Within optB88-vdW//r2SCAN+rVV10, the reaction Ir(acac)3 → IrC5H7O2* + C5H7O2* + C5H7O2* (in which further bonds part too; Ir(acac)3 = tris(acetylacetonato)iridium) on clean TiN (100) facet (A = 1.78 nm² per cell) (remark: not checked against measurements; other bonds change too) is found to have an energy of the adsorbed products relative to the separated reactants, with surface annealing of -5.36 eV.

The reaction MoF6 → MoF5* + F* (opening one of the surface's Si-N bonds) on β-Si3N4(0001) slab with coverages of 6.0 nm⁻² for Si-H and 6.0 nm⁻² for NH (A = 1.50 nm² per cell) was studied in HSE06-D3(BJ)//r2SCAN+rVV10 (remark: not checked against measurements), where its final-state energy with products adsorbed, relative to reactants at infinite separation equals 0.14 eV.

The reaction F* + HfCl4 → Cl* + HfFCl3 at a full inhibitor layer of (dimethylamino)trimethylsilane (bound by SiMe3(NMe2) → SiMe3(NMe2)*; 0.9 per nm²) on a-Al2O3 (F coverage: 7.2 nm⁻²) (A = 1.11 nm² per cell) was studied in HSE06-D3(BJ)//r2SCAN+rVV10 (remark: not checked against measurements; one patch of a glass that a learned potential made; the slab has a lower form), where its final-state energy with products adsorbed, relative to reactants at infinite separation equals -1.48 eV and its energy of the separated products relative to the separated reactants equals -0.04 eV.

The reaction [C4H9S]* + SiH2I2 → I* + [C4H9S]SiH2I* at a full inhibitor layer of butanethiol (bound by BuSH → C4H9S* + ½ H2; 6.1 per nm²), less one molecule per cell, on pristine W(110) (A = 1.48 nm² per cell) was studied in rev-vdW-DF2//r2SCAN+rVV10 (remark: not checked against measurements; a product has no bond to the surface, and might desorb; other bonds change too; the reference layer relaxed to a lower form), where its final-state energy with products adsorbed, relative to reactants at infinite separation equals -2.50 eV and its energy of the separated products relative to the separated reactants equals 0.55 eV.

The reaction [C7H5O2]* + MoO2Cl2 → Cl* + [C7H5O2]MoO2Cl at a full inhibitor layer of benzoic acid (bound by PhCOOH + OH* → C7H5O2* + H2O; 3.4 per nm²) on amorphous SiO2 with 4.1 OH per nm² (1.45 nm² cell) was studied in r2SCAN+rVV10 (remark: not checked against measurements; one patch of a glass that a learned potential made; the slab has a lower form), where its energy of the separated products relative to the separated reactants equals 0.66 eV.

The reaction MoOF3* + H2 → MoHF3(OH)* on O-MoOF3*-bearing amorphous MoO3 surface (4.1 OH per nm², representing native MoOx) formed by O-H* + MoOF4 → O-MoOF3* + HF (A = 1.46 nm² per cell) was studied in r2SCAN+rVV10 (remark: not checked against measurements; one patch of a glass that a learned potential made; the precursor's own reaction is doubtful), where its final-state energy with products adsorbed, relative to reactants at infinite separation equals 0.94 eV.

Within HSE06-D3(BJ)//r2SCAN+rVV10, the reaction O-H* + Hf(MeCp)2Me(OMe) → O-Hf(MeCp)2(OMe)* + CH4 (Hf(MeCp)2Me(OMe) = methoxo(methyl)bis(methylcyclopentadienyl)hafnium) at a full inhibitor layer of ethanol (bound by EtOH + OH* → C2H5O* + H2O; 5.9 per nm²) on amorphous HfO2 with 6.7 OH/nm² (A = 1.19 nm² per cell) (remark: not checked against measurements; a surface atom is drawn up, over an unknown barrier; one patch of a glass that a learned potential made) is found to have a final-state energy with products adsorbed, relative to reactants at infinite separation of -0.05 eV and an energy of the separated products relative to the separated reactants of 0.16 eV.

The reaction MoO2Cl2 → MoO2Cl2* (between the inhibitors) at a full inhibitor layer of pyridine (bound by pyridine → C5H4N* + ½ H2; 4.6 per nm²) on bare Mo(110) (1.54 nm² cell) was studied in r2SCAN+rVV10 (remark: not checked against measurements; the inhibitors move aside, over an unknown barrier), where its final-state energy with products adsorbed, relative to reactants at infinite separation equals -3.35 eV.

Within r2SCAN+rVV10, the reaction [C2H5O]* + MoCl5 → Cl* + [C2H5O]MoCl4 at a full inhibitor layer of ethanol (bound by EtOH + OH* → C2H5O* + H2O; 4.5 per nm²) on hydroxylated m-ZrO2(-111), bridging OH coverage 4.5 nm⁻² (A = 1.33 nm² per cell) (remark: not checked against measurements; in the adsorbed product the ligand only bridges to the surface) is found to have a final-state energy with products adsorbed, relative to reactants at infinite separation of -2.10 eV.

The reaction HfCl4 → HfCl3* + Cl* at a full inhibitor layer of (dimethylamino)dimethyl(3,3,3-trifluoropropyl)silane (bound by SiMe2(C2H4CF3)(NMe2) → SiC7H15NF3* + ½ H2; 1.9 per nm²), less one molecule per cell, on pristine Ru(0001) (A = 1.57 nm² per cell) was studied in rev-vdW-DF2//r2SCAN+rVV10 (remark: not checked against measurements; the inhibitors move aside, over an unknown barrier), where its final-state energy with products adsorbed, relative to reactants at infinite separation equals -2.64 eV.

The reaction MoOF3* + H2 → MoHF3(OH)* on amorphous WO3 with a surface OH density of 4.1 per nm², a proxy for native tungsten oxide, with the product of O-H* + MoOF4 → O-MoOF3* + HF in place (A = 1.46 nm² per cell) was studied in HSE06-D3(BJ)//r2SCAN+rVV10 (remark: not checked against measurements; one patch of a glass that a learned potential made; the precursor's own reaction is doubtful), where its energy of the adsorbed products relative to the separated reactants, with surface annealing equals 0.96 eV.

The reaction [C4H9S]* + MoCl5 → Cl* + [C4H9S]MoCl4 at a full inhibitor layer of butanethiol (bound by BuSH + NH2* → C4H9S* + NH3; 3.4 per nm²), less one molecule per cell, on Si(100)-2×1 fully covered by H–Si–Si–NH2 dimers with the same orientation along the row (A = 1.18 nm² per cell) was studied in r2SCAN+rVV10 (remark: not checked against measurements), where its final-state energy with products adsorbed, relative to reactants at infinite separation equals -1.31 eV and its energy of the separated products relative to the separated reactants equals -0.35 eV.

Within optB88-vdW//r2SCAN+rVV10, the reaction C2H5S2* → C2H5S* + S* at a full inhibitor layer of 1,2-ethanedithiol (bound by ethanedithiol → C2H5S2* + ½ H2; 6.1 per nm²) on pristine Cu(111) (A = 1.48 nm² per cell) (remark: r2SCAN+rVV10 missed its lab check on layers' densities and losses; the products may lie far above their lowest places) is found to have a reaction energy with products adsorbed of 0.57 eV.

The reaction O-H* + MoF6 → O-MoF5* + HF on rutile SnO2(110) terminated by 4.7 terminal and 4.7 bridging OH groups per nm² (A = 1.29 nm² per cell) was studied in ωB97M-V//r2SCAN+rVV10 (remark: not checked against measurements; sensitive to the slab's thickness), where its ΔE, separated reactants → separated products, annealed surface equals -0.50 eV.

Within r2SCAN+rVV10, the reaction Ta(NMe2)5 → C10H29N5Ta* + H* (by C-H scission; Ta(NMe2)5 = pentakis(dimethylamido)tantalum) on non-crystalline RuO2 skin on Ru(0001) carrying 3.8 OH groups per nm² (native oxide of ruthenium, modelled) (A = 1.57 nm² per cell) (remark: not checked against measurements; one patch of a glass that a learned potential made; other bonds change too) is found to have a final-state energy with products adsorbed, relative to reactants at infinite separation of -1.88 eV.